DFT results

| Crystal | Space group | System | Functional | Remark | Surface energy [J/m^2] |
|---|---|---|---|---|---|
| (11-20) hexagonal Mg4Ir2GeSi surface | P-6m2 | 4.2 Å film | r2SCAN+SOC | doubtful: it includes the strain energy of another functional's geometry | 1.32 |
| YLuO3 | R-3 | (0001) surface, 9.9 Å film | r2SCAN+SOC | - | 1.60 |
| (11-20) rhombohedral ordered ZnSe0.6Te0.4 surface | R3m | 8.2 Å film | DFT (r2SCAN) | - | 0.31 |
| (010) orthorhombic La2AgCu surface | Pmn21 | 22.4 Å film | PET-MAD-S 1.6 (machine-learned potential) | - | 0.96 |
| (010) monoclinic Ca3Sc2HfAs6 surface | C2/m | 5.9 Å film | optPBE-vdW | doubtful: it includes the strain energy of another functional's geometry | 1.05 |
| (100) beta-NaFeO2-type LiInS2 surface | - | 6.9 Å film | DFT (r2SCAN) | - | 0.55 |
| (110) tetragonal Pt3Cu surface | P4/mmm | 7.7 Å film | DFT (r2SCAN) | - | 2.02 |
| (11-20) rhombohedral PtPdAgB surface | R3m | 7.7 Å film | DFT-PBEsol | - | 1.59 |
| (101) tetragonal HfZr4Zn surface | P4/mmm | 12.2 Å film | MACE-MPA-0 (machine-learned potential) | - | 1.65 |
| MgZnS2 | Pnma | (001) surface, 13.7 Å film | DFT (r2SCAN) | - | 0.57 |
| (001) monoclinic AgBS2 surface | C2/c | 6.9 Å film | DFT (r2SCAN) | - | 0.33 |
| Hf5TiN5 | C2/m | (100) surface, 4.7 Å film | DFT-PBEsol | - | 3.28 |
| (010) monoclinic Bi2Te2Se surface | P21/m | 8.7 Å film | DFT-PBEsol | - | 0.28 |
| (010) monoclinic V9W surface | P21/m | 8.4 Å film | hybrid DFT (HSE06) | doubtful: it includes the strain energy of another functional's geometry | 2.71 |
| (101) tetragonal ordered CoIn0.2Al0.8 surface | P4/mmm | 11.1 Å film | DFT-PBEsol | - | 2.65 |
| (0001) hexagonal CrCo3 surface | P63/mmc | 3.9 Å film | LDA+SOC | doubtful: it includes the strain energy of another functional's geometry | 3.10 |